DFT results

We ran DFT (PBE) on indium aluminum arsenide (InAl2As3) (P3m1, No. 156) and found that its volume is 25.4 Å³ per atom.
When intermetallic RuAl2 (Fddd, No. 70) (+1% uniaxial deformation along [100]) is calculated with DFT (PBEsol), the volume is 13.8 Å³ per atom.